Formula	Symmetry	Method	Result
MnTl3NaCl6	R-3c, #167	DFT-HSE06	sizes of the largest moments within atomic spheres (Mn) 4.50 μB
SnFeZnO4	Imma, #74	DFT-HSE06	sizes of the largest moments within atomic spheres (Fe) 3.47 μB